Simulation summary

## Co1 Mn1 Ru1 Sn1 (110) in F-43m, film thickness 4.3 Å
r2SCAN meta-GGA results
DOS within ~0.2 eV of EF: 0.742 states/eV per atom
spin polarisation in the vicinity of the Fermi level: 10.81 %
largest local spin magnetic moment μ_spin: 3.768 μB

## Mg1 Rh2 Ta1 (100) in I4/mmm, film thickness 6.3 Å
HSE06 hybrid DFT results
DOS within ~0.2 eV of EF: 0.722 states/eV per atom

## Al3 Ga2 Zr1, film, in (001) orientation,, thickness t ≈ 12 Å (ordered-cell indices)
r2SCAN meta-GGA results
DOS within ~0.2 eV of EF: 0.314 states/eV per atom

## As1 La2 Se1 (001) in I4₁/amd, film thickness 12.1 Å
r2SCAN+SOC results
DOS within ~0.2 eV of EF: 0.402 states/eV per atom

## Ti2ZnGe3 in Amm2, (010) surface, 3.7 Å film
DFT (PBEsol) results
DOS within ~0.2 eV of EF: 0.930 states/eV per atom

## Hf2ZrV2Se10 in C2/m, sheet, 1 layer
r2SCAN+D3(BJ) results
DOS within ~0.2 eV of EF: 0.273 states/eV per atom
spin polarisation in the vicinity of the Fermi level: 61.18 %
largest local spin magnetic moment μ_spin: 1.456 μB

## TiV2Mo, (110) film, about 9 Å thick, with Ta for the outermost Ti
rev-vdW-DF2 results
DOS within ~0.2 eV of EF: 1.344 states/eV per atom

## FeSi2 in Fm-3m
r2SCAN+rVV10 results
DOS within ~0.2 eV of EF: 0.838 states/eV per atom
average Fermi velocity: 4.330 10⁵ m/s